DFT results

formula & system & functional & remark & shortest bond from adsorbate C to surface Rh [Å] & C-C bond length within the adsorbate [Å] & C-O bond length within the adsorbate [Å] \\
\hline
CCO on Rh(211) with 16.9 preadsorbed O atoms per nm² & 1.07 nm² cell & rev-vdW-DF2 & the surface itself rearranges; the layer rearranges into a lower form than its reference; may include a further rebuilding of the surface; the layer is metastable & 2.00 & 1.35 & 1.16 \\